Computed values

ordered In0.75Ga0.25Se (P3m1), +1% (0001) biaxial strain
functional: rev-vdW-DF2
lattice constant a: 4.023 Å
lattice constant c: 16.62 Å
density: 5.203 g/cm³
mean distance to the nearest neighbour: 2.636 Å
shortest distance from In to its first shell of neighbours: 2.640 Å
longest distance from In to its first shell of neighbours: 2.804 Å

BiTeF (P63mc)
functional: GW (G0W0@PBE)
calculated band gap: 1.51 eV